Simulation summary

Formula & Symmetry & System & Functional & Result \\
\hline
Sc2In & P63/mmc & (11-20) surface, 7.5 Å film & PBEsol & mean distance to the nearest neighbour 2.962 Å; distance between the film's outermost nuclei 5.193 Å; shortest distance between two atoms 2.867 Å \\
CoAgLaGe₂ & I-4m2 & (100) surface, t_film = 6.3 Å & PBEsol & mean distance to the nearest neighbour 2.536 Å; distance between the film's outermost nuclei 4.761 Å; shortest distance between two atoms 2.333 Å \\
GeSe₂ (germanium diselenide) & P-3m1 & nanosheet, 1-layer slab & rev-vdW-DF2 & mean distance to the nearest neighbour 2.581 Å; height between the outermost atoms 3.052 Å; lattice constant a 3.604 Å \\
HfCo & - & (110)-oriented film, ~9 Å thick, outermost Hf replaced by Al & PBEsol & mean distance to the nearest neighbour 2.516 Å; height between the outermost atoms 6.147 Å; distance from a replaced site to the nearest atom of the rest of the film 2.568 Å \\
TaS₂ (tantalum(IV) sulfide) & R-3m & nanosheet, 2L & PBE+D3(BJ) & mean distance to the nearest neighbour 2.468 Å; height between the outermost atoms 9.060 Å; mean spacing of the layers 5.970 Å \\
ZnReHf₂ & Fm-3m & (110) surface, t_film = 9.2 Å & PBEsol & mean distance to the nearest neighbour 2.736 Å; distance between the film's outermost nuclei 6.900 Å; shortest distance between two atoms 2.636 Å \\
NiCoSi₄ & C2/m & (100) surface, t_film = 12.3 Å & PBEsol & mean distance to the nearest neighbour 2.280 Å; distance between the film's outermost nuclei 10.59 Å; shortest distance between two atoms 2.245 Å \\
ZrN (zirconium mononitride) & - & (10-10)-oriented film, ~8 Å thick, outermost Zr replaced by V & PBE & mean distance to the nearest neighbour 2.184 Å; height between the outermost atoms 6.340 Å; distance from a replaced site to the nearest atom of the rest of the film 2.098 Å \\
ordered Cd₀.₅Zn₀.₅O & P4/mmm & (110) surface, t_film = 6.8 Å & PBEsol & mean distance to the nearest neighbour 2.162 Å; distance between the film's outermost nuclei 4.739 Å; shortest distance between two atoms 2.058 Å \\
Mo₃W₂Ta & Cmm2 & (010) surface, t_film = 9.0 Å & PBEsol & mean distance to the nearest neighbour 2.681 Å; distance between the film's outermost nuclei 6.922 Å; shortest distance between two atoms 2.649 Å \\
TiHfGeSi₃ & C2 & (100) surface, t_film = 8.6 Å & PBEsol & mean distance to the nearest neighbour 2.535 Å; distance between the film's outermost nuclei 6.715 Å; shortest distance between two atoms 2.433 Å \\
HfSiO₄ (hafnium orthosilicate) & P-42₁m & (100) surface, t_film = 4.5 Å & r2SCAN & mean distance to the nearest neighbour 1.682 Å; distance between the film's outermost nuclei 4.283 Å; shortest distance between two atoms 1.606 Å \\
Zn₂CaSb₂ & P-3m1 & (11-20) surface, t_film = 8.8 Å & PBEsol & mean distance to the nearest neighbour 2.736 Å; distance between the film's outermost nuclei 7.134 Å; shortest distance between two atoms 2.617 Å \\
CuPt & R-3m & (10-11) surface, t_film = 9.2 Å & LDA & mean distance to the nearest neighbour 2.489 Å; distance between the film's outermost nuclei 8.363 Å; shortest distance between two atoms 2.415 Å \\
Ga₂In₃P₄As & R3m & (11-20) surface, t_film = 4.1 Å & PBE & mean distance to the nearest neighbour 2.413 Å; distance between the film's outermost nuclei 2.651 Å; shortest distance between two atoms 2.312 Å \\
RbSbF₆ (rubidium hexafluoroantimonate) & R-3 & (11-20) surface, t_film = 7.7 Å & r2SCAN & mean distance to the nearest neighbour 2.008 Å; distance between the film's outermost nuclei 6.663 Å; shortest distance between two atoms 1.881 Å \\
NiPdSi₂ & - & (010)-oriented film, about 11 Å thick, orientation given in the ordered crystal's axes, with tin in place of the outermost silicon & PBEsol & mean distance to the nearest neighbour 2.376 Å; height between the outermost atoms 10.78 Å; distance from a replaced site to the nearest atom of the rest of the film 2.598 Å \\
TiOBr & Pmmn & sheet, 2 layers & PBE+D3(BJ) & mean distance to the nearest neighbour 2.180 Å; height between the outermost atoms 13.26 Å; mean spacing of the layers 8.002 Å \\
VMo2GeSi5 & Cm & (010) surface, 9.0 Å film & PBEsol & mean distance to the nearest neighbour 2.538 Å; distance between the film's outermost nuclei 7.095 Å; shortest distance between two atoms 2.499 Å \\
ordered PbSe₀.₅Te₀.₅ & R-3m & (11-20) surface, t_film = 8.9 Å & PBEsol & mean distance to the nearest neighbour 2.905 Å; distance between the film's outermost nuclei 6.929 Å; shortest distance between two atoms 2.857 Å \\
O1-nickel dioxide & - & nanosheet, 3L & rev-vdW-DF2 & mean distance to the nearest neighbour 1.876 Å; height between the outermost atoms 10.61 Å; mean spacing of the layers 4.360 Å \\
GaS & R3m & sheet, 2 layers & PBE+D3(BJ) & mean distance to the nearest neighbour 2.356 Å; height between the outermost atoms 12.39 Å; mean spacing of the layers 7.727 Å \\
rhombohedral aluminium carbide & R-3m & (10-11) surface, t_film = 8.7 Å & PBE & mean distance to the nearest neighbour 1.957 Å; distance between the film's outermost nuclei 6.995 Å; shortest distance between two atoms 1.889 Å \\
FeB-type TiSi & Pnma & (010) surface, 5.5 Å film & PBE & mean distance to the nearest neighbour 2.451 Å; distance between the film's outermost nuclei 3.896 Å; shortest distance between two atoms 2.377 Å \\
Hf3CN2 & I4/mmm & (110) surface, 11.4 Å film & PBE & mean distance to the nearest neighbour 2.225 Å; distance between the film's outermost nuclei 9.331 Å; shortest distance between two atoms 2.150 Å \\
ordered PbS₀.₇₅Se₀.₂₅ & R-3m & (10-10) surface, t_film = 6.2 Å & PBE & mean distance to the nearest neighbour 2.736 Å; distance between the film's outermost nuclei 7.325 Å; shortest distance between two atoms 2.559 Å \\
InAlCO & P3m1 & (11-20) surface, t_film = 6.9 Å & PBEsol & mean distance to the nearest neighbour 1.917 Å; distance between the film's outermost nuclei 5.870 Å; shortest distance between two atoms 1.788 Å \\
GaZnPS & R3m & (11-20) surface, t_film = 5.7 Å & PBEsol & mean distance to the nearest neighbour 2.300 Å; distance between the film's outermost nuclei 4.303 Å; shortest distance between two atoms 2.267 Å \\
SrTe₂ & Pa-3 & (001) surface, t_film = 11.9 Å & PBE & mean distance to the nearest neighbour 2.958 Å; distance between the film's outermost nuclei 9.698 Å; shortest distance between two atoms 2.787 Å \\
Sc2InN3 & P-3m1 & (10-10) surface, 11.1 Å film & PBEsol & mean distance to the nearest neighbour 2.122 Å; distance between the film's outermost nuclei 10.07 Å; shortest distance between two atoms 1.991 Å \\
Cu₃Co & Cmcm & (001) surface, t_film = 3.5 Å & PBEsol & mean distance to the nearest neighbour 2.369 Å; distance between the film's outermost nuclei 1.735 Å; shortest distance between two atoms 2.170 Å \\
AlIn₄P₃As₂ & R3m & (11-20) surface, t_film = 6.2 Å & LDA & mean distance to the nearest neighbour 2.483 Å; distance between the film's outermost nuclei 4.811 Å; shortest distance between two atoms 2.339 Å \\